Pca2_1 Hf0.5Zr0.5O2(111) ferroelectric capacitor with Rh(111) electrodes under short-circuit boundary conditions, 6 cation planes thick, ordered alloy, fcc Rh strained to fit the film, abrupt single-domain model, polarization counted from cubic fluorite, with 1/2 O removed and 1/2 F added for each outermost cation at its top interface, polarized away from the top interface by TASK on r2SCAN+rVV10 geometries (remark: not checked against measurements) → change in electron barrier height at the top interface relative to the stoichiometric interface -0.35 eV
short-circuited Ru(0001)/Hf0.5Zr0.5O2(111)/Ru(0001) capacitor with a polar Pca2_1 film, 6 cation planes thick, ordered alloy, hcp Ru strained to fit the film, abrupt single-domain model, polarization counted from cubic fluorite, with V in place of all the outermost cations and 1/2 O added for each outermost cation at its top interface, polarized away from the top interface by LDA on r2SCAN+rVV10 geometries (remark: not checked against measurements; sensitive to spin) → change in electron barrier height at the top interface relative to the stoichiometric interface 0.27 eV
a shorted capacitor of polar (Pca21) Hf0.5Zr0.5O2 (001) between Ta-ended TaN(111) electrodes, 8 cation planes thick, ordered alloy, rock-salt TaN strained to fit the film, abrupt single-domain model, polarization counted from cubic fluorite, with 1/2 H added for each outermost cation at its top interface, polarized toward the top interface by LDA on r2SCAN+rVV10 geometries (remark: not checked against measurements; an electrode reconstructed; an electrode reconstructed in the reference capacitor) → change in electron barrier height at the top interface relative to the stoichiometric interface -0.72 eV
wurtzite Al0.67Sc0.33N(0001) film sandwiched between two Pt(111) electrodes under short-circuit boundary conditions, 8 cation planes thick, ordered alloy with zigzag chains of the rarer cation, fcc Pt strained to fit the film, single domain, with 1/3 O added for each outermost cation at its top interface, polarized away from the top interface by LDA on r2SCAN+rVV10 geometries (remark: not checked against measurements; an interface reacted) → change in electron barrier height at the top interface relative to the stoichiometric interface -0.30 eV
short-circuited CoSi2(001)/Hf0.5Zr0.5O2(001)/CoSi2(001) capacitor with a ferroelectric Pca2_1 film and Si-terminated electrodes, 8 cation planes thick, ordered alloy, fluorite-type CoSi2 strained to fit the film, abrupt single-domain model, polarization counted from cubic fluorite, with 1/2 F added for each outermost cation at its top interface, polarized toward the top interface by LDA on r2SCAN+rVV10 geometries (remark: not checked against measurements; the electrode is strained by up to 5.1%) → change in electron barrier height at the top interface relative to the stoichiometric interface 0.02 eV
a shorted capacitor of tetragonal (P4mm) BaTiO3 (001) between Pt(001) electrodes, 17 cation planes thick, ending in TiO2, fcc Pt strained to fit the film, abrupt single-domain model, with Sn in place of all the outermost cations at its top interface, polarized toward the top interface, reached by spontaneous reversal from the opposite polarity by r2SCAN+rVV10 (remark: not checked against measurements; carriers spilled into the film in r2SCAN+rVV10, so barriers and fields reflect a pinned band edge, not the interface in the reference capacitor) → shift of the top interface's electron barrier from the stoichiometric interface's (with the stoichiometric capacitor polarized the opposite way) 1.27 eV
a shorted capacitor of wurtzite AlN (0001) between Pt(111) electrodes, 8 cation planes thick, fcc Pt strained to fit the film, abrupt single-domain model, with 1/3 N removed for each outermost cation at its top interface, polarized away from the top interface by r2SCAN+rVV10 (remark: not checked against measurements; an electrode reconstructed; an electrode reconstructed in the reference capacitor) → change in electron barrier height at the top interface relative to the stoichiometric interface -0.58 eV
Pca2_1 Hf0.5Zr0.5O2(111) ferroelectric capacitor with Pt(111) electrodes under short-circuit boundary conditions, 6 cation planes thick, ordered alloy, fcc Pt strained to fit the film, abrupt single-domain model, polarization counted from cubic fluorite, with 1/2 O added for each outermost cation at its top interface, polarized toward the top interface by TASK on r2SCAN+rVV10 geometries (remark: not checked against measurements; an electrode reconstructed; the film became distorted at an interface; an electrode reconstructed in the reference capacitor) → change in electron barrier height at the top interface relative to the stoichiometric interface 1.34 eV
wurtzite Al0.67Sc0.33N(0001) film sandwiched between two Mo(110) electrodes under short-circuit boundary conditions, 8 cation planes thick, ordered alloy with zigzag chains of the rarer cation, bcc Mo strained to fit the film, abrupt single-domain model, with 1/3 N removed and 1/3 O added for each outermost cation at its top interface, polarized away from the top interface by r2SCAN+rVV10 (remark: not checked against measurements) → change in electron barrier height at the top interface relative to the stoichiometric interface 0.00 eV
a shorted capacitor of polar (Pca21) Hf0.5Zr0.5O2 (111) between Ir(111) electrodes, 6 cation planes thick, ordered alloy, fcc Ir strained to fit the film, abrupt single-domain model, polarization counted from cubic fluorite, with 1 O removed for each outermost cation at its top interface, polarized toward the top interface by LDA on r2SCAN+rVV10 geometries (remark: not checked against measurements) → change in electron barrier height at the top interface relative to the stoichiometric interface -0.81 eV
short-circuited Mo(110)/Hf0.5Zr0.5O2(001)/Mo(110) capacitor with a polar Pca2_1 film, 8 cation planes thick, ordered alloy, bcc Mo strained to fit the film, abrupt single-domain model, polarization counted from cubic fluorite, with Hf in place of all the outermost cations at its top interface, polarized toward the top interface by LDA on r2SCAN+rVV10 geometries (remark: not checked against measurements) → change in electron barrier height at the top interface relative to the stoichiometric interface 0.04 eV
short-circuited Mo(110)/HfO2(001)/Mo(110) capacitor with a polar Pca2_1 film, 8 cation planes thick, bcc Mo strained to fit the film, abrupt single-domain model, polarization counted from cubic fluorite, with 1 O added for each outermost cation at its top interface, polarized toward the top interface by r2SCAN+rVV10 (remark: not checked against measurements) → change in electron barrier height at the top interface relative to the stoichiometric interface -0.47 eV
wurtzite Al0.67Sc0.33N(0001) film sandwiched between two W(110) electrodes under short-circuit boundary conditions, 8 cation planes thick, ordered alloy with zigzag chains of the rarer cation, bcc W strained to fit the film, abrupt single-domain model, with 2/3 N added for each outermost cation at its top interface, polarized toward the top interface by r2SCAN+rVV10 (remark: not checked against measurements) → change in electron barrier height at the top interface relative to the stoichiometric interface 0.53 eV
short-circuited W(110)/ZrO2(001)/W(110) capacitor with a polar Pca2_1 film, 8 cation planes thick, bcc W strained to fit the film, abrupt single-domain model, polarization counted from cubic fluorite, with 1/2 F added for each outermost cation at its top interface, polarized away from the top interface by TASK on r2SCAN+rVV10 geometries (remark: not checked against measurements) → change in electron barrier height at the top interface relative to the stoichiometric interface -0.32 eV
wurtzite-structured Al0.67Sc0.33N(0001) thin film with ruthenium (0001) top and bottom electrodes shorted together, 8 cation planes thick, ordered alloy with zigzag chains of the rarer cation, hcp Ru strained to fit the film, abrupt single-domain model, with 1 N added for each outermost cation at its top interface, polarized toward the top interface by r2SCAN+rVV10 (remark: not checked against measurements) → change in electron barrier height at the top interface relative to the stoichiometric interface 0.23 eV
a shorted capacitor of wurtzite Al0.67Sc0.33N (0001) between Ti-ended TiN(111) electrodes, 8 cation planes thick, ordered alloy with zigzag chains of the rarer cation, rock-salt TiN strained to fit the film, abrupt single-domain model, with Sc in place of all the outermost cations at its top interface, polarized toward the top interface by LDA on r2SCAN+rVV10 geometries (remark: not checked against measurements; the electrode is strained by up to 5.6%) → change in electron barrier height at the top interface relative to the stoichiometric interface -0.34 eV